Computed values

orthorhombic CaAg2Au10 (space group Fmmm, orthorhombic) | r2SCAN | states at the Fermi level per eV per atom of its element (Ca 3d): 0.20 | states at the Fermi level per eV per atom of its element (Ag 4d): 0.049 | states at the Fermi level per eV per atom of its element (Au 5d): 0.066
Sc3Rh2In (space group P4/mmm) | r2SCAN | nearest neighbours (Sc–Rh): 2.76 Å | nearest neighbours (In–In): 3.17 Å
Ho4OsBr4 (space group C2/c) | r2SCAN+rVV10 (remark: 4f levels left out) | calculated least direct gap: 0.92 eV | calculated band gap with spin-orbit coupling: 0.74 eV | calculated least direct gap with spin-orbit coupling: 0.78 eV
monoclinic Li3Ca2RuO6 (space group C2/m, monoclinic) | r2SCAN | nearest neighbours (Li–O): 1.98 Å | nearest neighbours (Ru–O): 1.98 Å | nearest neighbours (Ca–O): 2.31 Å
rhombohedral CoMoF6 (space group R-3, rhombohedral) | HSE06 | calculated band gap: 2.07 eV
MnTaO5 (space group Pnma) | r2SCAN+U | mean electron mass: 2.40 m_e
MgSbS2Br (space group C2/m) | r2SCAN+rVV10 shifted to the HSE06 gap | refractive index at long wavelengths: 2.61 | electronic permittivity: 6.82 | refractive index at 589 nm: 2.83 | birefringence at long wavelengths: 0.312 | birefringence at 589 nm: 0.430 | onset of direct absorption at 1 per μm: 2.75 eV
Bi2MgMnO6 (space group P21/c) | r2SCAN+U | nearest neighbours (Mn–O): 1.91 Å | nearest neighbours (Mg–O): 2.07 Å | nearest neighbours (Bi–O): 2.32 Å
orthorhombic In6Br5Cl (space group Immm, orthorhombic) | r2SCAN+rVV10 | electron density of states mass: 0.40 m_e | effective density of conduction states at 300 K: 6.3e+18 per cm³ | distance to the next conduction band: 0.46 eV | hole mass: 0.28 m_e | hole density of states mass: 0.62 m_e | effective density of valence states at 300 K: 1.2e+19 per cm³
monoclinic BaSiO3 (barium metasilicate) (space group C2/c, monoclinic) | r2SCAN | r2SCAN gap without the coupling: 5.20 eV
orthorhombic SrLaRh2Al4 (space group Amm2, orthorhombic) | r2SCAN | states at the Fermi level: 0.46 per eV per atom
Mg8CuIn2 (space group Immm) | r2SCAN | field gradient Vzz (Cu): 1.22 ×10²¹ V/m² | field gradient's asymmetry (Cu): 0.90 | quadrupole coupling size (Cu): 6.47 MHz | highest NQR line (Cu): 3.64 MHz | field gradient Vzz (In): -3.50 ×10²¹ V/m² | field gradient's asymmetry (In): 0.22